Simulation summary

| crystal | symmetry | case | experiment | theory | remark | calculated band gap [eV] |
|---|---|---|---|---|---|---|
| In2Ga3P5 | C2, #5 | at the lattice parameters of In2Ga3As5 | Ga0.6In0.4P (alloy, F-43m): band gap 1.85 eV (approximate, 30-35 nm film made by In ion implantation into GaP(111) and annealing) | DFT-PBEsol | doubtful: the gap is so narrow that the bands may be crossed or inverted | 0.13 |